Computed values

Within DD-r2SCANH, Be4TeSe3 in Amm2 is found to have a calculated smallest direct gap of 4.033 eV.
Within DFT-r2SCAN, C49 hafnium disilicide in Cmcm, No. 63 (remark: without LO-TO splitting) is found to have a top optical phonon of 456 cm⁻¹.